We ran DFT (r2SCAN) on IrOY3 (Cmcm, orthorhombic) and found that its V_zz(O) is 2.26 ×10²¹ V/m², its (V_xx − V_yy)/V_zz at the O site is 0.36, its O quadrupolar coupling magnitude is 1.40 MHz and its highest nuclear quadrupole resonance frequency of oxygen is 0.409 MHz. We ran r²SCAN+rVV10 on C4H10Cl2NOP (P21/c, monoclinic) and found that its V_zz(N) is -9.18 ×10²¹ V/m², its (V_xx − V_yy)/V_zz at the N site is 0.36, its N quadrupolar coupling magnitude is 4.54 MHz and its highest nuclear quadrupole resonance frequency of nitrogen is 3.81 MHz. When As2GaNaRb2 (Ibam, orthorhombic) is calculated with r²SCAN+rVV10, the V_zz(As) is -14.0 ×10²¹ V/m², the (V_xx − V_yy)/V_zz at the As site is 0.22, the As quadrupolar coupling magnitude is 105 MHz and the highest nuclear quadrupole resonance frequency of arsenic is 53.0 MHz. We ran DFT (r2SCAN) on HfSn2 (P6222, hexagonal) and found that its V_zz(Hf) is -1.68 ×10²¹ V/m², its (V_xx − V_yy)/V_zz at the Hf site is 0.23, its Hf quadrupolar coupling magnitude is 137 MHz, its highest nuclear quadrupole resonance frequency of hafnium is 29.2 MHz, its V_zz(Sn) is -12.4 ×10²¹ V/m² and its (V_xx − V_yy)/V_zz at the Sn site is 0.64. When Ga3MgZn2 (R-3m, rhombohedral) is calculated with DFT (r2SCAN), the V_zz(Mg) is 0.81 ×10²¹ V/m², the (V_xx − V_yy)/V_zz at the Mg site is 0.00, the Mg quadrupolar coupling magnitude is 3.91 MHz, the highest nuclear quadrupole resonance frequency of magnesium is 1.17 MHz, the V_zz(Ga) is 3.43 ×10²¹ V/m² and the (V_xx − V_yy)/V_zz at the Ga site is 0.57. When NbO4Ti (C2/m, monoclinic) is calculated with r²SCAN+U, the V_zz(Ti) is 7.94 ×10²¹ V/m², the (V_xx − V_yy)/V_zz at the Ti site is 0.26, the Ti quadrupolar coupling magnitude is 47.4 MHz, the highest nuclear quadrupole resonance frequency of titanium is 10.1 MHz, the V_zz(Nb) is 2.74 ×10²¹ V/m² and the (V_xx − V_yy)/V_zz at the Nb site is 0.89. We ran DFT (r2SCAN) on Cu2Ni4P6Sr3 (Immm, orthorhombic) and found that its V_zz(Ni) is 0.83 ×10²¹ V/m², its (V_xx − V_yy)/V_zz at the Ni site is 0.57, its Ni quadrupolar coupling magnitude is 3.25 MHz, its highest nuclear quadrupole resonance frequency of nickel is 1.71 MHz, its V_zz(Cu) is 2.19 ×10²¹ V/m² and its (V_xx − V_yy)/V_zz at the Cu site is 0.80. When Ag2In3Sn4 (C2/m, monoclinic) is calculated with DFT (r2SCAN), the V_zz(Ag) is 1.96 ×10²¹ V/m² and the (V_xx − V_yy)/V_zz at the Ag site is 0.78. When CuFe2Pd8 (C2/m, monoclinic) is calculated with DFT (r2SCAN), the V_zz(Fe) is -1.71 ×10²¹ V/m², the (V_xx − V_yy)/V_zz at the Fe site is 0.18, the V_zz(Cu) is 0.35 ×10²¹ V/m², the (V_xx − V_yy)/V_zz at the Cu site is 0.98, the Cu quadrupolar coupling magnitude is 1.84 MHz and the highest nuclear quadrupole resonance frequency of copper is 1.06 MHz. When NbSnSb (Fmmm) is calculated with DFT (r2SCAN), the V_zz(Nb) is -6.13 ×10²¹ V/m², the (V_xx − V_yy)/V_zz at the Nb site is 0.51, the Nb quadrupolar coupling magnitude is 47.4 MHz, the highest nuclear quadrupole resonance frequency of niobium is 7.74 MHz, the V_zz(Sn) is -17.4 ×10²¹ V/m² and the (V_xx − V_yy)/V_zz at the Sn site is 0.75. We ran r²SCAN+rVV10 on C10H10CrO5S (P-1, triclinic) and found that its V_zz(Cr) is 1.41 ×10²¹ V/m², its (V_xx − V_yy)/V_zz at the Cr site is 0.21, its Cr quadrupolar coupling magnitude is 5.12 MHz, its highest nuclear quadrupole resonance frequency of chromium is 2.58 MHz, its V_zz(S) is 15.5 ×10²¹ V/m² and its (V_xx − V_yy)/V_zz at the S site is 0.26. When MgSb2Zr6 (P-62m, hexagonal) is calculated with DFT (r2SCAN), the V_zz(Mg) is -0.44 ×10²¹ V/m², the (V_xx − V_yy)/V_zz at the Mg site is 0.00, the Mg quadrupolar coupling magnitude is 2.14 MHz, the highest nuclear quadrupole resonance frequency of magnesium is 0.642 MHz, the V_zz(Sb) is 5.11 ×10²¹ V/m² and the (V_xx − V_yy)/V_zz at the Sb site is 0.00. When CuMnSeTe (R3m, rhombohedral) is calculated with r²SCAN+rVV10, the V_zz(Cu) is -3.08 ×10²¹ V/m², the (V_xx − V_yy)/V_zz at the Cu site is 0.04, the Cu quadrupolar coupling magnitude is 16.4 MHz, the highest nuclear quadrupole resonance frequency of copper is 8.20 MHz, the V_zz(Mn) is 1.44 ×10²¹ V/m² and the (V_xx − V_yy)/V_zz at the Mn site is 0.08. When Cs2HPZn (P21/m, monoclinic) is calculated with r²SCAN+rVV10, the V_zz(H) is 0.57 ×10²¹ V/m², the (V_xx − V_yy)/V_zz at the H site is 0.14, the H quadrupolar coupling magnitude is 0.039 MHz and the highest nuclear quadrupole resonance frequency of hydrogen is 0.031 MHz. When C24H24FeN6O2S2 (P-1, triclinic) is calculated with r²SCAN+rVV10, the V_zz(Fe) is 16.0 ×10²¹ V/m², the (V_xx − V_yy)/V_zz at the Fe site is 0.47, the V_zz(O) is -15.5 ×10²¹ V/m², the (V_xx − V_yy)/V_zz at the O site is 0.92, the O quadrupolar coupling magnitude is 9.59 MHz and the highest nuclear quadrupole resonance frequency of oxygen is 2.57 MHz. We ran DFT (r2SCAN) on BaGaPt2 (R-3m, rhombohedral) and found that its V_zz(Ba) is -16.9 ×10²¹ V/m², its (V_xx − V_yy)/V_zz at the Ba site is 0.00, its Ba quadrupolar coupling magnitude is 96.2 MHz, its highest nuclear quadrupole resonance frequency of barium is 48.1 MHz, its V_zz(Ga) is 10.1 ×10²¹ V/m² and its (V_xx − V_yy)/V_zz at the Ga site is 0.00. We ran DFT (r2SCAN) on C3Sb3Ta2Ti4 (C2/c, monoclinic) and found that its V_zz(Ta) is 8.91 ×10²¹ V/m², its (V_xx − V_yy)/V_zz at the Ta site is 0.00, its Ta quadrupolar coupling magnitude is 683 MHz and its highest nuclear quadrupole resonance frequency of tantalum is 146 MHz. We ran DFT (r2SCAN) on Pd3Bi (I4/mmm) and found that its V_zz(Bi) is -4.10 ×10²¹ V/m², its (V_xx − V_yy)/V_zz at the Bi site is 0.00, its Bi quadrupolar coupling magnitude is 41.8 MHz and its highest nuclear quadrupole resonance frequency of bismuth is 6.97 MHz. When Li2ZrSe3 (C2/m) is calculated with DFT (r2SCAN), the V_zz(Zr) is -1.00 ×10²¹ V/m², the (V_xx − V_yy)/V_zz at the Zr site is 0.06, the Zr quadrupolar coupling magnitude is 4.24 MHz and the highest nuclear quadrupole resonance frequency of zirconium is 1.27 MHz. When Al2MnZr (Cmcm, orthorhombic) is calculated with DFT (r2SCAN), the V_zz(Zr) is -4.31 ×10²¹ V/m², the (V_xx − V_yy)/V_zz at the Zr site is 0.03, the Zr quadrupolar coupling magnitude is 18.4 MHz, the highest nuclear quadrupole resonance frequency of zirconium is 5.51 MHz, the V_zz(Mn) is -3.41 ×10²¹ V/m² and the (V_xx − V_yy)/V_zz at the Mn site is 0.96. We ran DFT (r2SCAN) on Ni5Se8Zn (F-43m, cubic) and found that its V_zz(Zn) is 0.00 ×10²¹ V/m². We ran DFT (r2SCAN) on BLiO4Si (I-4, tetragonal) and found that its V_zz(Li) is 0.148 ×10²¹ V/m², its (V_xx − V_yy)/V_zz at the Li site is 0.00, its Li quadrupolar coupling magnitude is 0.143 MHz, its highest nuclear quadrupole resonance frequency of lithium is 0.071 MHz, its V_zz(Si) is 0.75 ×10²¹ V/m² and its (V_xx − V_yy)/V_zz at the Si site is 0.00. We ran r²SCAN+rVV10 on Au2Sb2Sr (P21/m, monoclinic) and found that its V_zz(Sr) is 0.59 ×10²¹ V/m², its (V_xx − V_yy)/V_zz at the Sr site is 0.41, its Sr quadrupolar coupling magnitude is 4.35 MHz and its highest nuclear quadrupole resonance frequency of strontium is 0.715 MHz. We ran DFT (r2SCAN) on Ca3Zn2Ga4 (C2/m) and found that its V_zz(Zn) is 6.10 ×10²¹ V/m², its (V_xx − V_yy)/V_zz at the Zn site is 0.22, its Zn quadrupolar coupling magnitude is 18.0 MHz and its highest nuclear quadrupole resonance frequency of zinc is 5.35 MHz. We ran DFT (r2SCAN) on NaO6Sr2Te (P21/c, monoclinic) and found that its V_zz(Na) is -0.40 ×10²¹ V/m², its (V_xx − V_yy)/V_zz at the Na site is 0.96, its Na quadrupolar coupling magnitude is 0.999 MHz, its highest nuclear quadrupole resonance frequency of sodium is 0.570 MHz, its V_zz(Sr) is -3.61 ×10²¹ V/m² and its (V_xx − V_yy)/V_zz at the Sr site is 0.22. We ran DFT (r2SCAN) on MgPd12Y3 (P4/mmm, tetragonal) and found that its V_zz(Mg) is -0.09 ×10²¹ V/m², its (V_xx − V_yy)/V_zz at the Mg site is 0.00, its Mg quadrupolar coupling magnitude is 0.451 MHz and its highest nuclear quadrupole resonance frequency of magnesium is 0.135 MHz. When Al2Ca6O (C2/m, monoclinic) is calculated with DFT (r2SCAN), the V_zz(Al) is 1.80 ×10²¹ V/m², the (V_xx − V_yy)/V_zz at the Al site is 0.08, the Al quadrupolar coupling magnitude is 6.37 MHz, the highest nuclear quadrupole resonance frequency of aluminum is 1.91 MHz, the V_zz(O) is -0.88 ×10²¹ V/m² and the (V_xx − V_yy)/V_zz at the O site is 0.14. When GaNOZn (Pmc21, orthorhombic) is calculated with DFT (r2SCAN), the V_zz(Zn) is 7.78 ×10²¹ V/m², the (V_xx − V_yy)/V_zz at the Zn site is 0.98, the Zn quadrupolar coupling magnitude is 23.0 MHz, the highest nuclear quadrupole resonance frequency of zinc is 6.09 MHz, the V_zz(Ga) is -10.7 ×10²¹ V/m² and the (V_xx − V_yy)/V_zz at the Ga site is 0.41. When (C6H8N2)(C6Br2F4) (P-1) is calculated with r²SCAN+rVV10, the V_zz(N) is -9.65 ×10²¹ V/m², the (V_xx − V_yy)/V_zz at the N site is 0.42, the N quadrupolar coupling magnitude is 4.77 MHz, the highest nuclear quadrupole resonance frequency of nitrogen is 4.08 MHz, the V_zz(Br) is 86.4 ×10²¹ V/m² and the (V_xx − V_yy)/V_zz at the Br site is 0.10. We ran DFT (r2SCAN) on KZn4(PO4)3 (Pccn) and found that its V_zz(K) is -0.91 ×10²¹ V/m², its (V_xx − V_yy)/V_zz at the K site is 0.19, its K quadrupolar coupling magnitude is 1.32 MHz and its highest nuclear quadrupole resonance frequency of potassium is 0.665 MHz. We ran DFT (r2SCAN) on CuPdTaTi (P4mm, tetragonal) and found that its V_zz(Ti) is 1.63 ×10²¹ V/m², its (V_xx − V_yy)/V_zz at the Ti site is 0.00, its Ti quadrupolar coupling magnitude is 9.76 MHz, its highest nuclear quadrupole resonance frequency of titanium is 2.09 MHz, its V_zz(Ta) is 8.67 ×10²¹ V/m² and its (V_xx − V_yy)/V_zz at the Ta site is 0.00. We ran r²SCAN+rVV10 on C16H24N2NiO10S2 (P-1, triclinic) and found that its V_zz(N) is 4.03 ×10²¹ V/m², its (V_xx − V_yy)/V_zz at the N site is 0.63, its N quadrupolar coupling magnitude is 1.99 MHz, its highest nuclear quadrupole resonance frequency of nitrogen is 1.81 MHz, its V_zz(Ni) is 1.66 ×10²¹ V/m² and its (V_xx − V_yy)/V_zz at the Ni site is 0.17.